Formula & Symmetry & Method & Result \\
\hline
Co₆Ga₂Hf₃ & Im3̄m, No. 229 & DFT-r2SCAN & average Bader charge of Hf 1.31 e; average Bader charge of Co -0.54 e; average Bader charge of Ga -0.34 e \\
Au₇Mn₃ & C2/m, No. 12 & DFT-r2SCAN & average Bader charge of Mn 1.03 e; average Bader charge of Au -0.44 e \\
La₈SSb₃Te₄ & R3̄m, No. 166 & r2SCAN+rVV10 & average Bader charge of La 1.54 e; average Bader charge of Sb -1.72 e; average Bader charge of Te -1.40 e; average Bader charge of S -1.58 e \\
BaO₈SiV₂ & C2/m, No. 12 & DFT-r2SCAN & average Bader charge of Ba 1.70 e; average Bader charge of V 2.28 e; average Bader charge of Si 3.35 e; average Bader charge of O -1.20 e \\
Ca₂NiPdSn₄ & Amm2, No. 38 & DFT-r2SCAN & average Bader charge of Ca 1.37 e; average Bader charge of Ni -0.63 e; average Bader charge of Pd -1.03 e; average Bader charge of Sn -0.27 e \\
Mn₂RaSb₂ & I4/mmm, No. 139 & r2SCAN+rVV10 & average Bader charge of Ra 1.38 e; average Bader charge of Mn 0.66 e; average Bader charge of Sb -1.36 e \\
CoSO4 & P3121 & r2SCAN+U & average Bader charge of Co 1.49 e; average Bader charge of S 4.10 e; average Bader charge of O -1.40 e \\
C14H14B2N2O12Pt & P-1 & r2SCAN+rVV10 & average Bader charge of N -1.38 e; average Bader charge of H 0.34 e; average Bader charge of Pt 0.94 e; average Bader charge of B 2.32 e; average Bader charge of C 0.55 e; average Bader charge of O -1.27 e \\
La5In3Br & P63/mcm & DFT-r2SCAN & average Bader charge of La 1.20 e; average Bader charge of In -1.70 e; average Bader charge of Br -0.90 e \\
C₂H₁₂F₆N₆Zr & P1̄, No. 2 & r2SCAN+rVV10 & average Bader charge of Zr 2.87 e; average Bader charge of C 1.84 e; average Bader charge of N -1.31 e; average Bader charge of H 0.50 e; average Bader charge of F -0.77 e \\
Pd₅Te & C2/m, No. 12 & DFT-r2SCAN & average Bader charge of Pd -0.10 e; average Bader charge of Te 0.50 e \\
Al₄MnRu₃ & I4/mmm, No. 139 & DFT-r2SCAN & average Bader charge of Mn -0.01 e; average Bader charge of Ru -2.54 e; average Bader charge of Al 1.91 e \\
As₃Ca₂GaPd₄ & P4̄m2, No. 115 & DFT-r2SCAN & average Bader charge of Ca 1.45 e; average Bader charge of Pd -0.52 e; average Bader charge of Ga 0.38 e; average Bader charge of As -0.40 e \\
AlCuRh₂ & Fm3̄m, No. 225 & DFT-r2SCAN & average Bader charge of Rh -1.11 e; average Bader charge of Cu 0.20 e; average Bader charge of Al 2.01 e \\
Zr2TiNi3PdAs4 & Pm & DFT-r2SCAN & average Bader charge of Zr 1.66 e; average Bader charge of Ti 1.39 e; average Bader charge of Ni -0.15 e; average Bader charge of Pd -0.48 e; average Bader charge of As -0.94 e \\
MnNbRuSn & F4̄3m, No. 216 & DFT-r2SCAN & average Bader charge of Nb 0.90 e; average Bader charge of Mn 0.25 e; average Bader charge of Ru -1.07 e; average Bader charge of Sn -0.08 e \\